| Compound | Space group | Functional | Result |
|---|---|---|---|
| CoFe2Si | Immm | r2SCAN | C11 257 GPa; C12 163 GPa; C13 161 GPa; C22 368 GPa; C23 69.8 GPa; C33 332 GPa |
| AlGa7O12 | P-1 | r2SCAN | C45 -19.6 GPa; C46 1.5 GPa; C56 12.9 GPa |
| Y3RhB7 | Cmcm | r2SCAN | C11 343 GPa; C12 84.3 GPa; C13 82.6 GPa; C22 332 GPa; C23 76.9 GPa; C33 380 GPa |
| YbNi4As2 | P42/mnm | r2SCAN | C11 205 GPa; C12 110 GPa; C13 123 GPa; C33 253 GPa; C44 80.7 GPa; C66 80.3 GPa |
| MoTa2V3 | R-3m | r2SCAN | C11 333 GPa; C12 160 GPa; C13 168 GPa; C33 354 GPa; C44 89.8 GPa; C14 5.2 GPa |
| InIr2Mg2 | Immm | r2SCAN | C44 21.3 GPa; C55 52.6 GPa; C66 50.2 GPa |
| O5Se2Sr | P-1 | r2SCAN | C24 2.0 GPa; C25 -1.0 GPa; C26 2.1 GPa; C34 -2.6 GPa; C35 -5.1 GPa; C36 -1.5 GPa |
| MAB phase AlB2Mn2 | Cmmm | r2SCAN | C44 148 GPa; C55 172 GPa; C66 173 GPa |
| InMg2Pt3 | Cmmm | r2SCAN | C11 225 GPa; C12 113 GPa; C13 117 GPa; C22 222 GPa; C23 116 GPa; C33 215 GPa |
| Nb3S6Sr | P6_3/mcm | r2SCAN | C11 157 GPa; C12 43.3 GPa; C13 26.0 GPa; C33 104 GPa; C44 23.9 GPa |
| CdSb-type AsZn | - | r2SCAN | C44 31.1 GPa; C55 57.5 GPa; C66 47.6 GPa |
| Sc6Sb3As2Se | C2/m | r2SCAN | C11 172 GPa; C12 33.5 GPa; C13 33.9 GPa; C22 140 GPa; C23 63.5 GPa; C33 141 GPa |